Formula, Case, Theory, Position of the first maximum in the first derivative of the full-core-hole O K-edge XAS spectrum [eV], O K-edge first-peak energy with a full core hole [eV], O K-edge XANES first-peak cross section (full core hole) [Mb], Position of the oxygen K-edge absorption maximum in the full core-hole (FCH) approximation [eV]
X2-scandium monosilicate, "element: O, hole: whole", "r2SCAN, with a whole hole", 531.7, 533.5, 0.685, 537.6